* K$_{2}$SCl$_{4}$Br$_{2}$ (I4/m, no. 87): r2SCAN meta-GGA orientationally averaged effective hole mass (harmonic average) 1.484 mₑ
* Cs$_{2}$KCrBr$_{6}$ (Fm$\bar{3}$m, no. 225): r2SCAN+rVV10 (remark: doubtful) orientationally averaged effective hole mass (harmonic average) 1.756 mₑ
* Ca2SCl2 (R-3m): PBEsol+D3(BJ) orientationally averaged effective hole mass (harmonic average) 0.979 mₑ
* SrSn$_{2}$Se$_{3}$ (Pmc2$_{1}$, no. 26): DFT (PBEsol) (remark: doubtful: the gap is so narrow that the bands may be inverted) orientationally averaged effective hole mass (harmonic average) 0.259 mₑ